Calculated properties

| Formula | System | Theory | Remark | Result |
|---|---|---|---|---|
| SiH3 adsorbed on the Ir(211) surface with 1.6 preadsorbed acetylacetonate ligands per nm² | 1.82 nm² cell, acac: acetylacetonate | rev-vdW-DF2 | a bond is so stretched that an adsorbate may be little more than its pieces; the layer rearranges into a higher form than its reference, and a lower one may exist; an adsorbed state may be short-lived; the layer has a lower arrangement that the search missed; the search may have missed a lower arrangement of the layer | minimum bond length from adsorbed-species silicon to surface iridium 2.34 Å; minimum bond length from adsorbed-species hydrogen to surface iridium 1.66 Å; length of the Si–H bond in the adsorbed state 1.50 Å |
| the gas-phase ligand exchange NbCl5 + GeH4 → NbHCl4 + GeH3Cl | - | CCSD(T)//ωB97X-D3(BJ) | not checked against measurements; its basis overbinds saddles with such heavy atoms, so the barrier is probably too low | enthalpy of activation at 298 K (singlet pathway, from separated reactants) 86.2 kJ/mol |
| layered hexagonal (held flat) AlN with Sr on 4.17% of the cation sites and Ge on 4.17% of the cation sites | stress-free, one quasi-random Al44Sr2Ge2N48 cell | r2SCAN+rVV10 | - | CN_eff(N) 4.4; average length of bonds to N 1.951 Å |
| diamond(100)-(2×1), with one F on each dimer atom | etch step H(g) → H (on its neighbour C), with the surface's C-C parted (the first reaction of H• near the C-C back bond of (*C)2(*CF)CF), 1.01 nm² cell | transition-state theory on rev-vdW-DF2//r2SCAN+rVV10 | r2SCAN+rVV10 missed its lab check on barriers; a higher saddle may lie on the way; another bond may react more easily; semilocal DFT tends to lower or remove radicals' barriers | log10 of the reaction rate per free site (s⁻¹) from the gas at 1 Torr and 25 °C -19.3; log10 of the reaction rate per free site (s⁻¹) from the gas at 1 Torr and 250 °C -9.0; log10 of the reaction rate per free site (s⁻¹) from the gas at 1 Torr and 600 °C -3.6 |